First-principles data

## RhBi$_2$ in C2/m, #12
r²SCAN+rVV10 results
calculated VBM–CBM gap: 0.00 eV
measured: RhBi2 (phase not stated): band gap = 0 eV (a metal, no gap)

## HgSe$_{1-x}$Te$_x$ (x = 0.262) in P3$_2$21, #154, disordered solid solution
HSE06 hybrid DFT results
calculated VBM–CBM gap: 1.24 eV